DFT results

BaW<sub>2</sub>O<sub>6</sub> (#12) by r2SCAN+U → phonon free energy at 50 K 64 meV atom⁻¹, phonon free energy at 100 K 61 meV atom⁻¹, phonon free energy at 200 K 49 meV atom⁻¹, phonon free energy at 298 K 29 meV atom⁻¹, phonon free energy at 600 K -69 meV atom⁻¹, phonon free energy at 1000 K -254 meV atom⁻¹
RuBr<sub>3</sub> (#193) by r2SCAN+rVV10 → phonon free energy at 50 K 26 meV atom⁻¹, phonon free energy at 100 K 20 meV atom⁻¹, phonon free energy at 200 K -3 meV atom⁻¹, phonon free energy at 298 K -38 meV atom⁻¹, phonon free energy at 600 K -188 meV atom⁻¹, phonon free energy at 1000 K -447 meV atom⁻¹
Nd<sub>2</sub>MoO<sub>4</sub>(SeO<sub>3</sub>)<sub>2</sub> (#2) by r2SCAN → phonon free energy at 50 K 66 meV atom⁻¹, phonon free energy at 100 K 64 meV atom⁻¹, phonon free energy at 200 K 53 meV atom⁻¹, phonon free energy at 298 K 34 meV atom⁻¹, phonon free energy at 600 K -60 meV atom⁻¹, phonon free energy at 1000 K -239 meV atom⁻¹
Zr6Co16Ge7 (Fm-3m) by r2SCAN → phonon free energy at 50 K 37 meV atom⁻¹, phonon free energy at 100 K 35 meV atom⁻¹, phonon free energy at 200 K 21 meV atom⁻¹, phonon free energy at 298 K -3 meV atom⁻¹, phonon free energy at 600 K -120 meV atom⁻¹, phonon free energy at 1000 K -333 meV atom⁻¹
KCdAu3(CN)6 (P312) by r2SCAN → phonon free energy at 50 K 85 meV atom⁻¹, phonon free energy at 100 K 80 meV atom⁻¹, phonon free energy at 200 K 62 meV atom⁻¹, phonon free energy at 298 K 36 meV atom⁻¹, phonon free energy at 600 K -79 meV atom⁻¹, phonon free energy at 1000 K -285 meV atom⁻¹
full-Heusler Co<sub>2</sub>ZrSn by r2SCAN → phonon free energy at 50 K 32 meV atom⁻¹, phonon free energy at 100 K 29 meV atom⁻¹, phonon free energy at 200 K 13 meV atom⁻¹, phonon free energy at 298 K -15 meV atom⁻¹, phonon free energy at 600 K -142 meV atom⁻¹, phonon free energy at 1000 K -370 meV atom⁻¹
Y<sub>6</sub>Zn<sub>23</sub> (#225) by r2SCAN → phonon free energy at 50 K 25 meV atom⁻¹, phonon free energy at 100 K 21 meV atom⁻¹, phonon free energy at 200 K -1 meV atom⁻¹, phonon free energy at 298 K -34 meV atom⁻¹, phonon free energy at 600 K -180 meV atom⁻¹, phonon free energy at 1000 K -433 meV atom⁻¹
Sc<sub>3</sub>GaO<sub>6</sub> (#36) by r2SCAN → phonon free energy at 50 K 70 meV atom⁻¹, phonon free energy at 100 K 69 meV atom⁻¹, phonon free energy at 200 K 62 meV atom⁻¹, phonon free energy at 298 K 49 meV atom⁻¹, phonon free energy at 600 K -28 meV atom⁻¹, phonon free energy at 1000 K -186 meV atom⁻¹
K3PO4 (Pnma) by r2SCAN → phonon free energy at 50 K 65 meV atom⁻¹, phonon free energy at 100 K 63 meV atom⁻¹, phonon free energy at 200 K 48 meV atom⁻¹, phonon free energy at 298 K 26 meV atom⁻¹, phonon free energy at 600 K -79 meV atom⁻¹, phonon free energy at 1000 K -273 meV atom⁻¹
K<sub>2</sub>Li(NH<sub>2</sub>)<sub>3</sub> (#84) by r2SCAN → phonon free energy at 50 K 168 meV atom⁻¹, phonon free energy at 100 K 166 meV atom⁻¹, phonon free energy at 200 K 157 meV atom⁻¹, phonon free energy at 298 K 141 meV atom⁻¹, phonon free energy at 600 K 61 meV atom⁻¹, phonon free energy at 1000 K -88 meV atom⁻¹
Mg<sub>2</sub>GaO<sub>2</sub>(BO<sub>3</sub>) (#55) by r2SCAN → phonon free energy at 50 K 90 meV atom⁻¹, phonon free energy at 100 K 90 meV atom⁻¹, phonon free energy at 200 K 85 meV atom⁻¹, phonon free energy at 298 K 74 meV atom⁻¹, phonon free energy at 600 K 10 meV atom⁻¹, phonon free energy at 1000 K -127 meV atom⁻¹
BaLa<sub>2</sub>MnSe<sub>5</sub> (#140) by r2SCAN+rVV10 → phonon free energy at 50 K 21 meV atom⁻¹, phonon free energy at 100 K 15 meV atom⁻¹, phonon free energy at 200 K -12 meV atom⁻¹, phonon free energy at 298 K -51 meV atom⁻¹, phonon free energy at 600 K -213 meV atom⁻¹, phonon free energy at 1000 K -488 meV atom⁻¹